First-principles data

CoCu [P-6m2], (11-20) surface, 4.9 Å film | DFT-PBEsol | net magnetization 0.85 Bohr magnetons per atom
In3Ga5Al2Sb10 [#6] | r2SCAN+D3(BJ) (remark: doubtful: it includes the strain energy of another functional's geometry) | formation enthalpy -0.19 eV atom⁻¹
Ga2NP [#156], (11-20) surface plane, d_slab = 3.5 Å | DFT-PBEsol | EA 3.25 eV
GeSiN2O [#4], (001) surface plane, d_slab = 19.2 Å | r2SCAN+D3(BJ)-ATM | calculated minimum vertical band gap 3.526 eV